First-principles data

According to LAK with a full core hole on r2SCAN geometries, an O atom (neighbours In at 2.09 Å (which has 5 O), In at 2.17 Å (5 O), In at 2.19 Å (5 O); 2.44 Å from the defect) at an O vacancy (charge +2; the missing O was bonded to 4 In; nearest metals In at 2.3 Å, In at 2.4 Å, In at 2.5 Å, In at 2.6 Å and In at 3.6 Å) in amorphous InGaZnO_x (In/Ga/Zn molar ratio 3/1/1) (broadening of 1 eV, energy axis shifted so the ZnO peak matches experiment) (remark: such values missed their lab check; a learned potential made the glass) has a leading-edge position of the O K-edge XAS at σ_abs = 0.25 Mb of 530.95 eV, an E_centroid (O K-edge XAS, 528–548 eV) of 537.72 eV, an O K-edge XANES peak energy (peak 1 of 3) of 532.2 eV, an energy of the 2nd of 3 maxima in the oxygen K-edge X-ray absorption spectrum of 536.3 eV and a position of the 3rd of 3 oxygen K-edge X-ray absorption peaks of 545.2 eV.

According to harmonic transition-state theory on optB88-vdW//rev-vdW-DF2, dissociation of adsorbed Si₂ into 2 Si adatoms on the Al-terminated RuAl(100) surface (remark: the same calculation in rev-vdW-DF2 missed its lab check on barriers) has a log10 of the forward rate coefficient in s⁻¹ at 200 °C of 4.6, a log10 of the forward rate coefficient in s⁻¹ at 300 °C of 6.0, a log10 of the forward rate coefficient in s⁻¹ at 400 °C of 6.9 and a log10 of the reverse reaction rate per site in s⁻¹ at unit coverages and 300 °C of 6.5.

At the r2SCAN+rVV10 level, Si₂H₆ on hydroxylated m-HfO₂ (1̄11) with 2.3 on-top OH, 2.3 bridging OH and 2.3 co-adsorbed H₂O molecules per nm² (adsorbed as the whole molecule, 0.76 per square nanometre) shows an adsorption-induced vacuum level shift of -0.13 eV.

According to r2SCAN+rVV10//rev-vdW-DF2, an adlayer of SiH3 on Si-terminated hexagonal MoSi2(10-11) (1.07 nm² cell) (remark: not checked against measurements; at best metastable in rev-vdW-DF2) has a mean formation energy per adsorbate at 4.7 per nm², against SiH₄(g) and H₂(g) of -0.60 eV, a mean formation energy per adsorbate at 5.6 per nm², against SiH₄(g) and H₂(g) of -0.54 eV and a mean formation energy per adsorbate at 6.6 per nm², against SiH₄(g) and H₂(g) of -0.44 eV.